DFT results

antifluorite Li2Te (Fm-3m), -1% biaxial strain in the (001) plane / SevenNet-0 (machine-learned potential) / lowest optical phonon frequency at Γ (imaginary shown as negative) 213.7 1/cm
Ru₂SiV (P4/mmm, tetragonal) / DFT-PBEsol / single-crystal elastic constant C13 213.0 GPa / single-crystal elastic constant C33 404.5 GPa / single-crystal elastic constant C44 137.8 GPa / intraband plasma frequency ωp (isotropic average) 5.044 eV / Drude ħω_p (ab-plane component) 5.863 eV / intraband plasma energy for polarisation parallel to the c axis 2.756 eV